First-principles data

* NiGe (nickel germanide) (No. 62), structure type MnP, lattice parameters b < a < c, [100] tensile test under uniaxial stress conditions: DFT-r2SCAN distance between the Ni-Ni neighbours that the load stretches most (at 25% tensile strain) 3.389 Å, distance between the Ni-Ni neighbours that the load stretches most (at 26.2% tensile strain) 3.420 Å, distance between the Ni-Ni neighbours that the load stretches most (at 27.5% tensile strain) 3.446 Å